DFT results

We ran r²SCAN on an Pt atom inserted into amorphous Ru70Ta30 (relaxed from the largest voids, mean over sites) (remark: a learned potential made the glass) and found that its Bader charge of Pt (at rest) is -1.11 e, its Bader volume of Pt (at rest) is 18.3 Å³, its magnetic moment of Pt (at rest) is 0 μB and its distance from Pt to its nearest atom (at rest) is 2.56 Å. When an interstitial Pt atom (Pt_i) in hexagonal AlCTi2 (P6_3/mmc) is calculated with r²SCAN, the Bader charge of Pt is -3.51 e, the magnetic moment of Pt is 0 μB, the relaxation volume is 13.5 Å³, the shortest Pt-Al distance is 2.31 Å and the shortest Pt-Ti distance is 2.85 Å.